Simulation summary

Within PBE, TiTaSi2 (space group R-3m) is found to have a volume of 16.8 Å³/atom.